Calculated properties

* TiVGe4 [F222, orthorhombic]: DFT (LDA) formation energy per atom -0.39 eV/atom